{"formula": "bcc W(110)/bcc W(110) contact with a bcc Mo(110) interlayer 4 atomic planes thick", "case": "bottom-up, ≤ 0.4% lattice strain, aligned close-packed directions", "xc": "PBEsol + Landauer transport", "remark": "the same calculation in r2SCAN missed its lab check on sharp joins of pure metals; an idealized interface", "specific resistance [fΩ m²]": 0.176, "mean probability of electron backscattering at the interface [%]": 13.7, "Landauer–Büttiker conductance per unit area [×10¹⁵ S/m²]": 0.7792}
{"formula": "a-SiCN:H with 39 at.% H (modeled as Si36N22C28H54)", "case": "reaction Si-H + H2O → Si-OH + H2 of one molecule with one Si-H bond, at a representative 1.49 Å Si–H bond, with the attacked Si coordinated by 1 H, 1 N and 2 C, and the leaving H by 1 Si", "xc": "r2SCAN+rVV10", "remark": "the glass is a bond-switching model", "zero-point shift in the energy of the molecular precursor state at the bond (free gas and empty glass as reference) [eV]": 0.09, "ZPE correction to the TS energy (relative to the gas-phase molecule and the empty glass) [eV]": -0.02, "reaction zero-point correction ΔZPE (vs. free gas and empty glass, by-product outgassed) [eV]": -0.14}
{"formula": "bare (110) face of molybdenum", "case": "inhibitor layer of 1,3-dimethylimidazol-2-ylidene (bound by IMe → C5H7N2* + ½ H2), cell footprint 1.54 nm²", "xc": "optB88-vdW//r2SCAN+rVV10", "remark": "r2SCAN+rVV10 missed its lab check on layers' densities and losses", "differential adsorption reaction energy per molecule, 0 → 0.7 molecules/nm² (negative = exothermic) [eV]": -2.92, "differential adsorption reaction energy per molecule, 0.7 → 1.3 molecules/nm² (negative = exothermic) [eV]": -2.69, "differential adsorption reaction energy per molecule, 1.3 → 2 molecules/nm² (negative = exothermic) [eV]": -2.23, "differential adsorption reaction energy per molecule, 2 → 2.6 molecules/nm² (negative = exothermic) [eV]": -1.83, "differential adsorption reaction energy per molecule, 2.6 → 3.3 molecules/nm² (negative = exothermic) [eV]": -0.79}
{"formula": "VN", "sg": "P-6m2", "xc": "RPBE on rescaled r2SCAN geometries", "heat of formation [eV per atom]": -0.97, "expt.": "VN (face centred cubic, Fm-3m): formation enthalpy -218 kJ/mol"}
{"formula": "O vacancy in amorphous In–Ga–Zn–O with a cation ratio In:Ga:Zn of 1:4:1", "case": "average over sites", "xc": "HSE06 hybrid DFT", "remark": "a learned potential made the glass; probably too shallow; leaves out levels buried in the valence band, so may be too shallow; some of its traps are shallow in r2SCAN, and may ionise in a larger cell", "occupied KS defect level relative to the CBM, charge state 0 [eV]": -1.96}
{"formula": "a-In–Ga–Zn–O with cation ratio In:Ga:Zn = 4:2:3", "case": "In atom (bonded to 6 O; 3.34 Å from the defect) at interstitial H (charge +1; as a hydroxyl; nearest metals Zn at 2.5 Å, In at 2.6 Å, Ga at 2.6 Å, In at 3.3 Å and Ga at 3.4 Å)", "xc": "LAK on r2SCAN geometries", "remark": "such values missed their lab check, which had only other elements; a learned potential made the glass; includes a lasting rearrangement of the glass", "quadrupole coupling constant C_Q of ¹¹⁵In [MHz]": -206}
{"formula": "gas-phase reaction W(CO)5(OH2) → W(CO)4(OH2) + CO", "xc": "a collision-limit estimate on CCSD(T)//PBE0-D3(BJ)", "remark": "not checked against measurements", "log₁₀ of the upper-bound high-pressure-limit rate coefficient in s⁻¹ at 200 °C": 0.9, "log₁₀ of the upper-bound high-pressure-limit rate coefficient in s⁻¹ at 300 °C": 3.9, "log₁₀ of the upper-bound high-pressure-limit rate coefficient in s⁻¹ at 400 °C": 5.9}
{"formula": "isolated Kr⁰–Mo⁰ atom pair", "case": "state: lowest found, ratio: interaction energy / unscreened nuclear repulsion energy", "xc": "scalar-relativistic r2SCAN", "remark": "not checked against measurements", "screening function of the repulsive pair potential at 2.2 Å": 0.000232, "screening function of the repulsive pair potential at 2.4 Å": 0.000126, "screening function of the repulsive pair potential at 2.6 Å": 6.85e-05, "screening function of the repulsive pair potential at 2.8 Å": 3.72e-05, "screening function of the repulsive pair potential at 3 Å": 1.96e-05, "screening function of the repulsive pair potential at 3.25 Å": 7.73e-06}
{"formula": "amorphous InGaZnO4 quenched at 3 K/ps", "case": "In atom (bonded to 5 O and 1 H; to 5 O without the defect; 2.18 Å from the defect) at interstitial H (charge -1; as H on metal; nearest metals Zn at 1.7 Å, Zn at 1.9 Å, In at 2.2 Å, Ga at 2.7 Å and Ga at 3.1 Å)", "xc": "r2SCAN meta-GGA", "remark": "not checked against measurements; a learned potential made the glass; usually not the lowest form at this charge; includes a lasting rearrangement of the glass; without the cell's charged background, about 0.2 eV higher per unit of positive charge; with the core hole its sign may differ", "initial-state In 1s binding energy relative to the average for indium in the defect-free film [eV]": 0.06, "initial-state contribution to the In 1s binding energy shift, referenced to the same atom with no defect present [eV]": -0.21}
{"formula": "amorphous Si3N4 surface with 4.3 NH2 nm⁻² and 4.3 NH nm⁻²", "case": "reaction N-H* + MoO2Cl2 → N-MoO2Cl* + HCl at a full inhibitor layer of acetylacetone (enol) (bound by Hacac + NH2* → C5H7O2* + NH3; 3.4 per nm²), less one molecule per cell,, in-plane cell area 1.16 nm², pressure of the gas 10 Pa", "xc": "transition-state theory on HSE06-D3(BJ)//r2SCAN+rVV10", "remark": "not checked against measurements; its edge-sharing tetrahedra may be unusually reactive; one patch of a glass that a learned potential made; the slab has a lower form; with estimated vibrations", "base-10 logarithm of the per-site net rate in s⁻¹ at 250 °C, assuming no competing reactions": -2.2, "base-10 logarithm of the per-site net rate in s⁻¹ at 400 °C, assuming no competing reactions": -2.0, "base-10 logarithm of the per-site net rate in s⁻¹ at 550 °C, assuming no competing reactions": -1.8}
{"formula": "In-Zn-O in the amorphous phase (In:Zn at. ratio 1:1)", "case": "O atom (of a hydroxyl; neighbours Zn at 2.11 Å (which has 5 O), In at 2.19 Å (6 O), In at 2.40 Å (6 O); H at 0.972 Å; 0.97 Å from the defect) at interstitial H (charge -1; as a hydroxyl; nearest metals Zn at 2.2 Å, Zn at 2.4 Å, In at 2.6 Å, In at 2.6 Å and In at 2.7 Å)", "xc": "LAK on r2SCAN geometries", "remark": "such values missed their lab check; a learned potential made the glass; metals trap two of the electrons, and in HSE06 such forms are almost never as stable as charge +1; includes a lasting rearrangement of the glass", "nuclear quadrupole coupling constant C_Q of ¹⁷O [MHz]": -6.07, "electric field gradient asymmetry parameter": 0.30}
{"formula": "gas-phase reaction GaMe2(OH) → GaMe2 + OH", "xc": "a collision-limit estimate on ωB97M-V//PBE0-D3(BJ)", "remark": "not checked against measurements", "log₁₀ of the upper-bound high-pressure-limit rate coefficient in s⁻¹ at 200 °C": -32.3, "log₁₀ of the upper-bound high-pressure-limit rate coefficient in s⁻¹ at 300 °C": -23.6, "log₁₀ of the upper-bound high-pressure-limit rate coefficient in s⁻¹ at 400 °C": -17.5}
{"formula": "gas-phase dissociative ionization e⁻ + AlCpCl → AlCp⁺ + Cl + 2 e⁻", "xc": "B2GP-PLYP-D3(BJ)//ωB97X-D3(BJ)", "remark": "not checked against measurements", "thermodynamic threshold (T = 0 K) [eV]": 10.30}
{"formula": "otherwise clean GaAs(110)", "case": "reaction AsH3(g) + CH3* → AsH2* + CH4(g) (exchange with a surface group; the molecule's H atom bonds to the surface group's C atom, and the rest of the molecule stays on the surface) at a surface Ga atom, a neighbouring As bears H, 1.35 nm² cell", "xc": "HSE06-D3(BJ)//r2SCAN+rVV10", "remark": "not checked against measurements", "E_ads before reaction (negative = bound) [eV]": -0.93, "net reaction energy including product desorption, from separated reactants to separated products [eV]": -0.70, "reaction energy ΔE, separated reactants → adsorbed products (before desorption) [eV]": -0.95, "desorption energy E_des (gaseous product) [eV]": 0.25}
{"formula": "Al2Au", "sg": "Fm-3m", "case": "hydrogen trapped by the aluminum vacancy, H coordinated by 1 Au and 1 Al", "xc": "RPBE on rescaled r2SCAN geometries", "remark": "not checked against measurements", "binding energy of interstitial hydrogen to the vacancy excluding ZPE (positive for attraction) [eV]": 0.69, "vacancy trap binding energy for the hydrogen interstitial (attraction positive, r2SCAN ZPVE included) [eV]": 0.71}
{"formula": "Ti", "sg": "P63/mmc", "case": "Ge solute atom at an Ti lattice site near the I2 SF on (0001)", "xc": "r2SCAN meta-GGA", "remark": "not checked against measurements; this method probably overstates the magnetism", "ΔE_seg (site adjacent to the fault plane, nearest position, negative = segregation favored) [eV]": -0.327}